DFT results

V12Si3As (space group Pmmm)
functional: r²SCAN
density of states at the Fermi level: 1.20 per eV per atom

BaLaCuRuO6 (space group I-4, No. 82)
functional: r²SCAN+U
net magnetic moment μ: 0.00 Bohr magnetons per atom

Rb3Ag2PuCl9 (space group C2/m, No. 12)
functional: r²SCAN+U
average Bader charge of Rb: 0.89 e
average Bader charge of Ag: 0.69 e
average Bader charge of Pu: 2.18 e
average Bader charge of Cl: -0.69 e

YScGe (space group P-62m, No. 189)
functional: r²SCAN
Y 4d partial density of states at the Fermi level per eV per Y atom: 0.39
Sc 3d partial density of states at the Fermi level per eV per Sc atom: 0.52
Ge 4s partial density of states at the Fermi level per eV per Ge atom: 0.007
Ge 4p partial density of states at the Fermi level per eV per Ge atom: 0.10

FeNi2 (space group Cm, No. 8)
functional: r²SCAN
bulk resistivity times mean free path along the axis where the product is largest: 12.3 ×10⁻¹⁶ Ω m²
current spin polarization: 73 %

Ca2LuBiO6 (space group P21/c, No. 14)
functional: r²SCAN + spin-orbit coupling
spin splitting of the valence band: 0.00 meV
valence-band spin-splitting coefficient α: 0.00 eV Å
conduction band spin-splitting energy: 0.00 meV
spin-splitting parameter α of the conduction band: 0.00 eV Å

Bi2FeTiO6 (space group Pm, No. 6)
functional: r²SCAN+U
Bader volume averaged over Bi sites: 19.7 Å^3
Bader volume averaged over Fe sites: 10.9 Å^3
Bader volume averaged over Ti sites: 7.5 Å^3
Bader volume averaged over O sites: 13.8 Å^3

LiPuZrS4 (space group Imma, No. 74)
functional: r²SCAN
EFG Vzz (Li): 0.02 ×10²¹ V/m²
EFG Vzz (Zr): -3.20 ×10²¹ V/m²
quadrupole asymmetry parameter for zirconium: 0.40
magnitude of CQ(Zr): 13.6 MHz
max. NQR freq. (Zr): 3.96 MHz